Computed values

Task: estimate the ωB97M-V//ωB97X-D3(BJ) result for the gas-phase dissociative electron attachment e⁻ + MoO2(acac)2 → MoO(acac)2 + O⁻ (acac: acetylacetonato) (remark: not checked against measurements; far from the other functionals).
Answer: thermochemical threshold energy at 0 K 3.52 eV

Task: estimate the PBE0-D3(BJ)//ωB97X-D3(BJ) result for gas-phase Ni(C2H4)(CO)⁺ production via e⁻ + Ni(C2H4)(CO)2 → Ni(C2H4)(CO)⁺ + CO + 2e⁻ (remark: not checked against measurements; the double hybrid and the other functionals disagree).
Answer: thermochemical threshold energy at 0 K 8.65 eV

Task: estimate the ωB97M-V//ωB97X-D3(BJ) result for the gas-phase dissociative ionization e⁻ + TaCl3(OtBu) → TaCl3⁺ + OtBu + 2 e⁻ (remark: not checked against measurements).
Answer: thermochemical threshold energy at 0 K 12.31 eV

Task: estimate the B2GP-PLYP-D3(BJ)//ωB97X-D3(BJ) result for the gas-phase dissociative ionization e⁻ + MgH(NHMe) → MgH + NHMe⁺ (rearranged) + 2 e⁻ (remark: not checked against measurements).
Answer: thermochemical threshold energy at 0 K 9.15 eV

Task: estimate the ωB97M-V//ωB97X-D3(BJ) result for the gas-phase dissociative ionization e⁻ + TaF5(SMe2) → TaF5 + Me2S⁺ + 2 e⁻ (remark: not checked against measurements).
Answer: thermochemical threshold energy at 0 K 9.57 eV

Q: What does PBE0-D3(BJ)//ωB97X-D3(BJ) give for the gas-phase dissociative electron attachment e⁻ + ZrCpCl2 → ZrCpCl⁻ + Cl (remark: not checked against measurements; a ground state's spin is unsure)?
A: The thermochemical threshold energy at 0 K is 4.21 eV.

Task: estimate the PBE0-D3(BJ)//ωB97X-D3(BJ) result for the gas-phase dissociative ionization e⁻ + MoCp2Cl2 → MoCp2Cl + Cl⁺ + 2 e⁻ (remark: not checked against measurements).
Answer: thermochemical threshold energy at 0 K 15.84 eV

Task: estimate the B2GP-PLYP-D3(BJ)//ωB97X-D3(BJ) result for the gas-phase electron-impact dissociative ionization e + ScCl2I → ScCl2⁺ + I + 2e (remark: not checked against measurements).
Answer: thermochemical threshold energy at 0 K 10.92 eV

Task: estimate the CCSD(T)//ωB97X-D3(BJ) result for the gas-phase dissociative electron attachment e⁻ + SiH3(OiPr) → SiH2(OiPr)⁻ + H (remark: not checked against measurements).
Answer: thermochemical threshold energy at 0 K 2.61 eV

Task: estimate the r2SCAN-D4//ωB97X-D3(BJ) result for the gas-phase dissociative electron attachment e⁻ + Hf(vinyl)4 → Hf(vinyl)3⁻ + C2H3 (remark: not checked against measurements).
Answer: thermochemical threshold energy at 0 K 3.09 eV

Q: What does PBE0-D3(BJ)//ωB97X-D3(BJ) give for the SiH2⁻ + Br dissociation channel of electron attachment to an isolated SiH2Br molecule (remark: not checked against measurements)?
A: The thermochemical threshold energy at 0 K is 1.99 eV.

Q: What does PBE0-D3(BJ)//ωB97X-D3(BJ) give for electron-impact dissociative attachment of MoBr5 gas forming MoBr4 and Br⁻ (remark: not checked against measurements)?
A: The thermochemical threshold energy at 0 K is -2.00 eV.

Q: What does B2GP-PLYP-D3(BJ)//ωB97X-D3(BJ) give for the gas-phase dissociative ionization e⁻ + GeMeEt → GeMe⁺ + C2H5 + 2 e⁻ (remark: not checked against measurements)?
A: The thermochemical threshold energy at 0 K is 9.50 eV.

Q: What does CCSD(T)//ωB97X-D3(BJ) give for electron-impact dissociative attachment of RuOI gas forming RuI and O⁻ (remark: not checked against measurements; some of this molecule's thresholds have a large triples correction; a ground state's spin is unsure)?
A: The thermochemical threshold energy at 0 K is 3.39 eV.

Q: What does PBE0-D3(BJ)//ωB97X-D3(BJ) give for the gas-phase dissociative electron attachment e⁻ + CuCp(NCMe) → Cu(NCMe) + Cp⁻ (NCMe: acetonitrile) (remark: not checked against measurements)?
A: The thermochemical threshold energy at 0 K is 1.60 eV.

Task: estimate the PBE0-D3(BJ)//ωB97X-D3(BJ) result for the gas-phase ion-pair formation e⁻ + BMe2(StBu) → BMe(StBu)⁺ + CH3⁻ + e⁻ (remark: not checked against measurements).
Answer: thermochemical threshold energy at 0 K 10.18 eV

Q: What does CCSD(T)//ωB97X-D3(BJ) give for the gas-phase dissociative ionization e⁻ + NHSiMe3 → SiMe3⁺ + NH + 2 e⁻ (parent molecule: trimethylsilylaminyl radical) (remark: not checked against measurements)?
A: The thermochemical threshold energy at 0 K is 10.15 eV.

Q: What does r2SCAN-D4//ωB97X-D3(BJ) give for the gas-phase ion-pair formation e⁻ + MoCl4(PMe3)2 → MoCl3(PMe3)2⁺ + Cl⁻ + e⁻ (remark: not checked against measurements)?
A: The thermochemical threshold energy at 0 K is 5.61 eV.

Task: estimate the ωB97M-V//ωB97X-D3(BJ) result for the gas-phase dissociative electron attachment e⁻ + TaH2F2 → TaH2F + F⁻ (remark: not checked against measurements).
Answer: thermochemical threshold energy at 0 K 3.34 eV

Q: What does ωB97M-V//ωB97X-D3(BJ) give for the gas-phase dissociative electron attachment e⁻ + TeOCl → TeO + Cl⁻ (remark: not checked against measurements)?
A: The thermochemical threshold energy at 0 K is -1.03 eV.

Q: What does B2GP-PLYP-D3(BJ)//ωB97X-D3(BJ) give for the gas-phase ion-pair formation e⁻ + BCl3(PMe3) → BCl2(PMe3)⁺ + Cl⁻ + e⁻ (remark: not checked against measurements)?
A: The thermochemical threshold energy at 0 K is 6.42 eV.

Q: What does B2GP-PLYP-D3(BJ)//ωB97X-D3(BJ) give for the polar dissociation of an isolated MoSCl molecule to MoS⁺ and Cl⁻ by electron impact (remark: not checked against measurements; spin-contaminated)?
A: The thermochemical threshold energy at 0 K is 8.38 eV.

Task: estimate the ωB97M-V//ωB97X-D3(BJ) result for dissociative electron ionisation of isolated B(AsH3) (products: B⁺, AsH3, 2 e⁻) (remark: not checked against measurements).
Answer: thermochemical threshold energy at 0 K 8.43 eV

Task: estimate the B2GP-PLYP-D3(BJ)//ωB97X-D3(BJ) result for the gas-phase dissociative electron attachment e⁻ + SiH2(SH) → SiH2⁻ + SH (remark: not checked against measurements).
Answer: thermochemical threshold energy at 0 K 1.85 eV